DFT results

1. Ca4YIn5 [P4/mmm, tetragonal]: r2SCAN meta-GGA colour CIELAB (L*) 82, colour CIELAB (a*) -1, colour CIELAB (b*) 2, colour CIELAB (C*) 2
2. MoMnCo2 [Fm-3m]: r2SCAN meta-GGA absorption of a small sphere in water (400 to 700 nm) 6.8 μm²/μm³, absorption of a small sphere in water (700 to 1350 nm) 2.5 μm²/μm³
3. Ca8PdAg2 [C2/m, monoclinic]: r2SCAN meta-GGA colour CIELAB (L*) 85, colour CIELAB (a*) -3, colour CIELAB (b*) 13, colour CIELAB (C*) 13
4. Sr2BiGaO6 [P21/c]: r2SCAN meta-GGA electron effective mass 0.59 electron masses
5. Y2ZnSn [P21/m]: r2SCAN meta-GGA resistivity times mean free path along worst axis 29.8 ×10⁻¹⁶ Ω m², spin polarisation of current 23 %
6. La5Al4Br4 [I4/mcm, tetragonal]: r2SCAN+rVV10 interband ε2 (0.5 eV) 49, interband ε2 (0.75 eV) 19, interband ε2 (1 eV) 15, interband ε2 (1.25 eV) 16, interband ε2 (1.5 eV) 15, interband ε2 (2 eV) 14
7. RbK2ScV2O8 [P-3m1, trigonal]: r2SCAN + SOC valence spin splitting 0.00 meV, valence spin splitting coefficient α 0.00 eV Å, conduction spin splitting 0.00 meV, conduction spin splitting coefficient α 0.00 eV Å
8. Pd2Au13 [P-1, triclinic]: r2SCAN meta-GGA states at Fermi level with spin-orbit coupling 0.30 per eV per atom
9. Eu2GeS4 [P21, monoclinic]: r2SCAN meta-GGA elastic constant (C11) 72.3 GPa, elastic constant (C12) 21.4 GPa, elastic constant (C13) 27.2 GPa, elastic constant (C22) 58.5 GPa, elastic constant (C23) 20.1 GPa, elastic constant (C33) 75.2 GPa
10. C17H15N3 [P-1]: r2SCAN+rVV10 electron density of states mass 4.9 m_e, effective density of conduction states at 300 K 2.7e+20 per cm³, distance to the next conduction band 0.09 eV, hole mass 17 m_e, hole density of states mass 8.7 m_e, effective density of valence states at 300 K 6.5e+20 per cm³
11. LiNiAlF6 [P42nm]: r2SCAN+U field gradient Vzz (Li) 0.056 ×10²¹ V/m², field gradient's asymmetry (Li) 0.53, quadrupole coupling size (Li) 0.054 MHz, highest NQR line (Li) 0.028 MHz, field gradient Vzz (Ni) -0.78 ×10²¹ V/m², field gradient's asymmetry (Ni) 0.49
12. La2RuCu [P21/m, monoclinic]: r2SCAN meta-GGA quadrupole coupling size (Cu) 29.5 MHz, highest NQR line (Cu) 14.8 MHz
13. RbBi [P21/c, monoclinic]: r2SCAN shifted to the HSE06 gap + SOC computed onset above band gap 0.04 eV, onset of direct absorption at 10 per μm 0.87 eV, direct absorption at 589 nm 37 per μm, efficiency of an ideal solar cell 0.5 μm thick by direct absorption 20.9 %
14. YCr2Mn10 [Cmcm, orthorhombic]: r2SCAN meta-GGA magnetic moment 1.2 μB per atom
15. Tl3ErBi2S6 [C2/m, monoclinic]: r2SCAN+rVV10 (remark: 4f levels left out) energy above hull 0.0 meV/atom, density 7.33 g/cm³, formation energy with spin-orbit coupling -0.836 eV/atom
16. Hf4AuGeN2 [P-6m2, hexagonal]: r2SCAN meta-GGA mean Bader basin volume (Hf) 13.2 Å³, mean Bader basin volume (Au) 25.1 Å³, mean Bader basin volume (Ge) 22.2 Å³, mean Bader basin volume (N) 12.0 Å³
17. La4Bi2SbAs [P2/m]: r2SCAN+rVV10 elastic constant (C46) 18.4 GPa
18. Sc2PdAl3 [R-3m, rhombohedral]: r2SCAN meta-GGA mean Bader basin volume (Sc) 12.3 Å³, mean Bader basin volume (Pd) 28.8 Å³, mean Bader basin volume (Al) 17.1 Å³
19. Rb2Np3O8(TeO3)2 [P-1, triclinic]: r2SCAN shifted to the HSE06 gap onset of direct absorption at 1 per μm 3.74 eV, computed onset above band gap 0.37 eV, onset of direct absorption at 10 per μm 4.60 eV, direct absorption at 589 nm 0.00 per μm, efficiency of an ideal solar cell 0.5 μm thick by direct absorption 0.5 %
20. Y6NiRu5 [Immm]: r2SCAN meta-GGA magnetic moment 0.0 μB per atom
21. Mg5NbIr6 [Immm]: r2SCAN meta-GGA mean Bader charge (Mg) 1.62 e, mean Bader charge (Nb) 1.59 e, mean Bader charge (Ir) -1.62 e
22. BiTaO4 [C2/c]: r2SCAN meta-GGA electron mass (at 11° from the normal to the ab plane) 1.3 m_e, electron mass (at 11° from a) 1.6 m_e, electron mass (along b) 2.7 m_e
23. V8Os [I4/mmm, tetragonal]: r2SCAN meta-GGA resistivity times mean free path along worst axis 8.22 ×10⁻¹⁶ Ω m²
24. La6Ir3Au2 [C2/m, monoclinic], 193Ir Mössbauer effect: r2SCAN meta-GGA mean isomer shift against Ir metal 3.64 mm/s